Task: estimate the rev-vdW-DF2 result for MoO2I* → MoO2* + I* on the Si-terminated Mo3Si(110) surface (remark: this method puts whole depositions too far uphill).
Answer: ΔE_rxn (species adsorbed separately) -0.02 eV

Q: What does harmonic transition-state theory on RPBE//rev-vdW-DF2 give for the elementary step IrH(PF3)4* → IrH(PF3)3* + PF3* on Si-terminated IrSi(011) (b < a < c setting) (remark: no saddle, as the path falls straight to the products)?
A: The log10 of the reverse rate coefficient in s⁻¹ per surface site at 300 °C, for unit coverages of the reacting species is -9.3 and the reactive sticking coefficient at 300 °C (log10) is -18.6.

Q: What does harmonic transition-state theory on rev-vdW-DF2 give for the reaction Ta(CH3NCH2)* → Ta* + CH3NCH2* on N-terminated ε-TaN(10-11) (remark: this method missed its lab check on barriers)?
A: The log₁₀ of the forward rate constant k_f (s⁻¹) at 200 °C is -2.2, the log₁₀ of the forward rate constant k_f (s⁻¹) at 300 °C is 0.4, the log₁₀ of the forward rate constant k_f (s⁻¹) at 400 °C is 2.2 and the log10 of the reverse rate coefficient in s⁻¹ per surface site at 300 °C, for unit coverages of the reacting species is 3.6.

Q: What does r2SCAN give for an O atom (bonded to 3 Ga; 2.63 Å from the defect) at an O vacancy holding one H (charge +1; as H on metal; the missing O was bonded to 1 Ga and 2 Zn; nearest metals Ga at 1.7 Å, Zn at 2.2 Å, Zn at 2.3 Å, Ga at 3.2 Å and Ga at 3.4 Å) in amorphous InGaZnO4 (remark: not checked against measurements; a learned potential made the glass; without the cell's charged background, about 0.2 eV higher per unit of positive charge; with the core hole its sign may differ)?
A: The O 1s XPS binding energy shift (initial-state approximation) referenced to the mean of all O sites in the defect-free film is 0.26 eV and the change in the atom's initial-state O 1s binding energy on introducing the defect is -0.04 eV.

Q: What does B3LYP-D4/C-PCM give for the second transition state in the aqueous cleavage of the In-N bond of [In(OH)3-NH2]⁻ (a cluster model of InN in an alkali) by H3PO4 (3 further explicit waters, etchant at 1 mol/L, a path on which the metal first binds the new group; at this point: In-N breaks)?
A: The In-N bond distance (bond to the leaving group) is 3.089 angstrom and the magnitude of the imaginary vibrational frequency is 121 1/cm.

Task: estimate the RPBE on r2SCAN geometries result for interstitial Al in amorphous TaN (relaxed from the largest voids, mean over sites) (remark: not checked against measurements; a learned potential made the glass).
Answer: incorporation energy with respect to bulk Al 0.73 eV

Task: estimate the HSE06 result for an amorphous HfO2 layer between TaN(001) electrodes (remark: one small model of the interface).
Answer: areal Bader electron transfer to the metal gate (positive = gate gains electrons) -1.07 per nm²

Q: What does B2GP-PLYP-D3(BJ)//ωB97X-D3(BJ) give for the gas-phase ion-pair formation e⁻ + TiH2F → TiH2⁺ (rearranged) + F⁻ + e⁻ (remark: not checked against measurements)?
A: The thermochemical threshold E_th(0 K) is 9.78 eV.

Q: What does r2SCAN + harmonic transition-state theory give for a regular Si-O bond near the interface of Al2O3 on Si(001) (0.0 Å into the Si from interface 1, the upper (001) face of Si against Al2O3, total charge 0, reaction: Si-O + H2 → Si-H + H-O) (remark: one path at one site in one model; only H's modes are counted; no tunnelling; not checked against measurements)?
A: The forward H/D kinetic isotope effect at 125 °C is 1.4, the forward H/D kinetic isotope effect at 400 °C is 1.6, the KIE (k_H/k_D) of the reverse reaction at 125 °C is 2.8 and the KIE (k_H/k_D) of the reverse reaction at 400 °C is 2.0.

Q: What does rev-vdW-DF2 give for CH3CCH2 adsorbed on the Cu(111) surface (remark: this method missed its lab check)?
A: The formation energy referenced to gas-phase CH4 and H2 is 3.41 eV.

Q: What does r2SCAN-D4//ωB97X-D3(BJ) give for gaseous Hf(NMe2)(OH) (name: (dimethylamido)(hydroxo)hafnium) (remark: not checked against measurements)?
A: The vertical IP is 6.07 eV, the adiabatic ionisation energy is 5.66 eV, the adiabatic electron affinity (EA_a) is 0.44 eV and the anion VDE is 0.66 eV.

Task: estimate the r2SCAN+rVV10 result for Zr in place of Hf at the 180° domain wall on (100) in polar orthorhombic (Pca21) HfO2 (with the tetragonal pattern kept and the polar layers in register, charge 0, defect at (0.5, 0, 0.5) of the non-polar parent's cell, one defect per 51 Å² of wall).
Answer: shortest bond length of Zr at its most favorable position at the domain wall 2.03 angstrom, Bader charge of Zr at its most stable site at the domain wall 2.69 e, distance from Zr to its nearest bonded neighbor in the preferred domain 2.03 angstrom and net Bader charge of Zr in the lower-energy domain 2.69 e

Task: estimate the HSE06 result for an As DB with one Al, one Ga and one In back bond near the Al2O3/As-terminated In0.5Ga0.5As(001) interface (0.8 Å into the In0.5Ga0.5As from interface 2, the lower As-terminated (001) face of In0.5Ga0.5As against Al2O3) (remark: one site in one model; the defect moves or rebonds away from this site; this method failed its lab check on Si and SiC; includes rebonding).
Answer: configuration coordinate displacement ΔQ for the +1/-1 transition 16.8 amu^½ Å

Task: estimate the RPBE//rev-vdW-DF2 result for the reaction Al(acac)(CH3)2* → Al(acac)(CH3)* + CH3* on Mo(321) (acac: acetylacetonate) (remark: a stray imaginary mode, so a lower structure may lie near; the barrier may be far too high, as the path may not begin at the reactant's lowest pose; no saddle was found on the path).
Answer: energy of the highest point on the proposed path relative to the adsorbed reactant 1.23 eV and E_max of the proposed path vs. gas-phase reactant -0.23 eV

Task: estimate the RPBE on rescaled rev-vdW-DF2 geometries result for C substituting for one Si atom in the top layer of Si/Ti-terminated TiSi(210) (axes b < c < a) (remark: the same calculation in rev-vdW-DF2 missed its lab check on pure metals).
Answer: substitution energy of C for Si (C referenced to gas-phase CH4 minus 2 H2, Si to solid Si) 2.85 eV and energy of the impurity at this site relative to the same kind of site 5.0 Å deep (negative means more stable here) -0.49 eV

Q: What does r2SCAN with HSE06 band edges give for P on O's site in Dy2O3 [Ia-3] (remark: such peaks were too low in GaN; this method missed its lab check on levels)?
A: The peak emission energy E_em for hole capture at charge -1 (if radiative) is 2.40 eV.